Computed values

| crystal | symmetry | system | theory | remark | surface energy [J/m²] |
|---|---|---|---|---|---|
| TiTaO4(010) | Pmn21, no. 31 | - | r2SCAN meta-GGA | - | 1.18 |
| NaAsTe2 | I41md | (001) surface | r2SCAN meta-GGA | may be polar | 0.31 |
| Ca3Mg5Zn10(111) | Cc, no. 9 | - | r2SCAN meta-GGA | - | 0.90 |
| Be3CrN4(211) | P-43m, no. 215 | no spin | r2SCAN meta-GGA | may be polar | 2.30 |
| MoReSi2(201) | P21, no. 4 | - | r2SCAN meta-GGA | - | 2.50 |
| Pd5Zn2 | I4/mmm | (105) surface | DFT-LDA | - | 1.90 |
| NaSbP2S6(100) | P21, no. 4 | - | r2SCAN meta-GGA | - | 0.14 |
| stannite-type Ag2ZnSnS4(103) | - | - | r2SCAN+rVV10 | - | 0.61 |